Computed values

Crystal, Space group, Method, Result
Rh4CoSc5, P4/mmm, r²SCAN, mean Bader charge on scandium atoms 1.54 e; mean Bader charge on cobalt atoms -1.39 e; mean Bader charge on rhodium atoms -1.58 e
La6SbP2S3, C2/m, r²SCAN+rVV10, mean Bader charge on lanthanum atoms 1.63 e; mean Bader charge on antimony atoms -1.61 e; mean Bader charge on phosphorus atoms -1.84 e; mean Bader charge on sulfur atoms -1.49 e
YNaTeS, R3m, r²SCAN+rVV10, mean Bader charge on sodium atoms 0.86 e; mean Bader charge on yttrium atoms 1.94 e; mean Bader charge on tellurium atoms -1.33 e; mean Bader charge on sulfur atoms -1.48 e
RbBC4N4, I41/a, r²SCAN, mean Bader charge on rubidium atoms 0.92 e; mean Bader charge on boron atoms 2.13 e; mean Bader charge on carbon atoms 0.59 e; mean Bader charge on nitrogen atoms -1.35 e
Fe4Co, I4/mmm, r²SCAN, mean Bader charge on iron atoms 0.06 e; mean Bader charge on cobalt atoms -0.26 e
PtIrCoTa, Pmmm, r²SCAN, mean Bader charge on tantalum atoms 1.67 e; mean Bader charge on cobalt atoms 0.18 e; mean Bader charge on iridium atoms -0.88 e; mean Bader charge on platinum atoms -0.97 e
Y4AlN3, P63/mmc, r²SCAN, mean Bader charge on yttrium atoms 1.81 e; mean Bader charge on aluminum atoms -1.26 e; mean Bader charge on nitrogen atoms -1.99 e
ZrNiBa2S5, Cmc21, r²SCAN+rVV10, mean Bader charge on barium atoms 1.48 e; mean Bader charge on nickel atoms 0.75 e; mean Bader charge on zirconium atoms 2.19 e; mean Bader charge on sulfur atoms -1.18 e
ZnScY2O, P4/mmm, r²SCAN, mean Bader charge on yttrium atoms 1.36 e; mean Bader charge on scandium atoms 1.19 e; mean Bader charge on zinc atoms -2.30 e; mean Bader charge on oxygen atoms -1.61 e
Ir2Tb3Ge3, Cmcm, r²SCAN, mean Bader charge on terbium atoms 1.58 e; mean Bader charge on iridium atoms -1.51 e; mean Bader charge on germanium atoms -0.58 e
IrSbXeF12, Cc, r²SCAN+rVV10, mean Bader charge on iridium atoms 2.51 e; mean Bader charge on antimony atoms 3.39 e; mean Bader charge on xenon atoms 1.30 e; mean Bader charge on fluorine atoms -0.60 e
Zn15Ag2Ba2, R-3m, r²SCAN, mean Bader charge on barium atoms 1.13 e; mean Bader charge on silver atoms -0.31 e; mean Bader charge on zinc atoms -0.11 e
CuTaGe2, P4/nmm, r²SCAN, mean Bader charge on tantalum atoms 1.16 e; mean Bader charge on copper atoms -0.08 e; mean Bader charge on germanium atoms -0.54 e
ZnY3S2, Immm, r²SCAN, mean Bader charge on yttrium atoms 1.69 e; mean Bader charge on zinc atoms -1.78 e; mean Bader charge on sulfur atoms -1.64 e
MoNb, Pm-3m, r²SCAN, mean Bader charge on niobium atoms 0.57 e; mean Bader charge on molybdenum atoms -0.57 e
Ba2AlS4, P21/m, r²SCAN+rVV10, mean Bader charge on barium atoms 1.50 e; mean Bader charge on aluminum atoms 2.32 e; mean Bader charge on sulfur atoms -1.33 e
Cr8Cu3AgSe16, R3m, r²SCAN, mean Bader charge on silver atoms 0.36 e; mean Bader charge on copper atoms 0.51 e; mean Bader charge on chromium atoms 1.24 e; mean Bader charge on selenium atoms -0.74 e
SnRh2La, Pmmn, r²SCAN, mean Bader charge on lanthanum atoms 1.55 e; mean Bader charge on rhodium atoms -0.86 e; mean Bader charge on tin atoms 0.17 e
OsLaGeSi, P21/m, r²SCAN, mean Bader charge on lanthanum atoms 1.51 e; mean Bader charge on osmium atoms -1.57 e; mean Bader charge on germanium atoms -0.69 e; mean Bader charge on silicon atoms 0.75 e
Sn3AuRh4La2, P-4m2, r²SCAN, mean Bader charge on lanthanum atoms 1.63 e; mean Bader charge on rhodium atoms -0.85 e; mean Bader charge on gold atoms -0.67 e; mean Bader charge on tin atoms 0.26 e
GaAc5Te8, I-4, r²SCAN+rVV10, mean Bader charge on gallium atoms 0.47 e; mean Bader charge on actinium atoms 1.88 e; mean Bader charge on tellurium atoms -1.24 e
CsLiFe2Cl6, P1, r²SCAN+U+rVV10, mean Bader charge on cesium atoms 0.88 e; mean Bader charge on lithium atoms 0.90 e; mean Bader charge on iron atoms 1.31 e; mean Bader charge on chlorine atoms -0.73 e
ZnNiVO9P2, Pnma, r²SCAN+U, mean Bader charge on zinc atoms 1.47 e; mean Bader charge on nickel atoms 1.43 e; mean Bader charge on vanadium atoms 2.24 e; mean Bader charge on phosphorus atoms 3.88 e; mean Bader charge on oxygen atoms -1.43 e
Co3Zr2, Immm, r²SCAN, mean Bader charge on zirconium atoms 1.43 e; mean Bader charge on cobalt atoms -0.95 e
Sc2FeGa3, P63/mmc, r²SCAN, mean Bader charge on scandium atoms 1.43 e; mean Bader charge on iron atoms -0.49 e; mean Bader charge on gallium atoms -0.79 e
Cu2LaGeP, P4/nmm, r²SCAN, mean Bader charge on lanthanum atoms 1.58 e; mean Bader charge on copper atoms -0.03 e; mean Bader charge on germanium atoms -0.41 e; mean Bader charge on phosphorus atoms -1.11 e
Zr2Ta3Rh, P63/mmc, r²SCAN, mean Bader charge on zirconium atoms 1.33 e; mean Bader charge on tantalum atoms -0.23 e; mean Bader charge on rhodium atoms -1.95 e
Co2LaSb2, P4/nmm, r²SCAN, mean Bader charge on lanthanum atoms 1.52 e; mean Bader charge on cobalt atoms -0.36 e; mean Bader charge on antimony atoms -0.40 e
SnCoSr2O6, P4/mmm, r²SCAN+U, mean Bader charge on strontium atoms 1.64 e; mean Bader charge on cobalt atoms 1.76 e; mean Bader charge on tin atoms 2.64 e; mean Bader charge on oxygen atoms -1.28 e
Ti3PdN, Imma, r²SCAN, mean Bader charge on titanium atoms 1.43 e; mean Bader charge on palladium atoms -2.28 e; mean Bader charge on nitrogen atoms -2.01 e
LaScMnGe2, I-4m2, r²SCAN, mean Bader charge on lanthanum atoms 1.46 e; mean Bader charge on scandium atoms 1.45 e; mean Bader charge on manganese atoms 0.18 e; mean Bader charge on germanium atoms -1.54 e
Ga2CuPdY, I-4m2, r²SCAN, mean Bader charge on yttrium atoms 1.76 e; mean Bader charge on palladium atoms -0.93 e; mean Bader charge on copper atoms -0.33 e; mean Bader charge on gallium atoms -0.24 e